Calculated properties

* Zr2Nb2Zn in I4/mmm: DFT (r2SCAN) resistivity at 300 K 48 μΩ cm
* LiLaSTe in R-3m, +1.5% biaxial strain in the (10-10) plane, other dimensions held: DFT (r2SCAN) lowest optical phonon at the zone centre (negative if imaginary) 52.72 cm⁻¹
* Zr3Co4Ge4 in Immm, -2.4% biaxial strain in the (001) plane: PET-OMat-S (machine-learned potential) volume 15 Å³ per atom
* ilmenite SnZnO$_{3}$: WC lowest optical phonon at the zone centre (negative if imaginary) 127.8 cm⁻¹